Simulation summary

Formula, Space group, Functional, Result
YScFe4B4, P4/mmm, r2SCAN + SOC, orbital contribution to the Y magnetic moment with spins oriented along the a axis -0.008 μ_B; orbital contribution to the Fe magnetic moment with spins oriented along the a axis 0.039 μ_B
FeNi9Sn2, P4/mmm, r2SCAN + SOC, Fe orbital moment for magnetization along the c axis 0.052 μ_B; orbital contribution to the Fe magnetic moment with spins oriented along the a axis 0.050 μ_B
VFe2Al5, I4/mmm, r2SCAN + SOC, Fe orbital moment for magnetization along the c axis 0.054 μ_B; orbital contribution to the Fe magnetic moment with spins oriented along the a axis 0.057 μ_B
Zr2FeRh, P4/mmm, r2SCAN + SOC, Fe orbital moment for magnetization along the c axis 0.027 μ_B; orbital contribution to the Fe magnetic moment with spins oriented along the a axis 0.029 μ_B
BaMo(PO4)2, P-3, r2SCAN + SOC, Mo orbital moment for magnetization along the c axis -0.053 μ_B; orbital contribution to the Mo magnetic moment with spins oriented along the a axis -0.100 μ_B
Ag3Cd2RuO6, C2/m, r2SCAN + SOC, mL(Ru) with the spin axis along [1 0 0.31] -0.005 μ_B; orbital magnetic moment of ruthenium with spins along the b axis -0.006 μ_B
YCoCuGe2, I-4m2, r2SCAN + SOC, Y orbital moment for magnetization along the c axis 0.003 μ_B; orbital contribution to the Y magnetic moment with spins oriented along the a axis 0.008 μ_B
pyrite-type manganese diselenide, -, r2SCAN + SOC, Mn orbital moment for magnetization along the c axis 0.015 μ_B; Se orbital moment for magnetization along the c axis -0.001 μ_B; orbital magnetic moment of manganese with spins along the b axis 0.013 μ_B; orbital magnetic moment of selenium with spins along the b axis -0.003 μ_B
VMnNi6, P4/mmm, r2SCAN + SOC, Mn orbital moment for magnetization along the c axis 0.014 μ_B; orbital contribution to the Mn magnetic moment with spins oriented along the a axis 0.015 μ_B
CoCrS3, P2_1/m, r2SCAN + SOC, orbital magnetic moment of chromium with spins along the b axis -0.012 μ_B; mL(Co) with the spin axis along [1 0 0.40] 0.005 μ_B; mL(Cr) with the spin axis along [1 0 0.40] -0.013 μ_B
MnCoB2, Pmc21, r2SCAN + SOC, orbital magnetic moment of manganese with spins along the b axis 0.011 μ_B; orbital contribution to the Mn magnetic moment with spins oriented along the a axis 0.015 μ_B
MnAl5, I4/mcm, r2SCAN + SOC, Mn orbital moment for magnetization along the c axis 0.024 μ_B; orbital contribution to the Mn magnetic moment with spins oriented along the a axis 0.021 μ_B
Mn3FeN4, I-42m, r2SCAN + SOC, Fe orbital moment for magnetization along the c axis 0.024 μ_B; orbital contribution to the Fe magnetic moment with spins oriented along the a axis 0.025 μ_B
ScFeBC, P4/nmm, r2SCAN + SOC, Sc orbital moment for magnetization along the c axis -0.001 μ_B; Fe orbital moment for magnetization along the c axis 0.039 μ_B; orbital contribution to the Sc magnetic moment with spins oriented along the a axis -0.003 μ_B; orbital contribution to the Fe magnetic moment with spins oriented along the a axis 0.055 μ_B
rubidium hexafluororuthenate(V), R-3m, r2SCAN + SOC, Ru orbital moment for magnetization along the c axis -0.027 μ_B; orbital contribution to the Ru magnetic moment with spins oriented along the a axis -0.029 μ_B
NiPd3Au4, I4/mmm, r2SCAN + SOC, orbital magnetic moment of nickel with spins along [0 1 −3] 0.076 μ_B; orbital magnetic moment of gold with spins along [0 1 −3] 0.004 μ_B; orbital contribution to the Ni magnetic moment with spins oriented along the a axis 0.070 μ_B; orbital contribution to the Au magnetic moment with spins oriented along the a axis 0.003 μ_B